| compound | symmetry | theory | result |
|---|---|---|---|
| Cd3Hg2STe4 | R3m | r²SCAN | unit-cell edge length a 4.551 Å; cell length c 55.67 Å; ρ 6.391 g/cm3; avg. NN distance rNN 2.755 Å |
| BaSrZrPdO6 | F-43m | r²SCAN | cell volume per atom 13.4 Å³ per atom |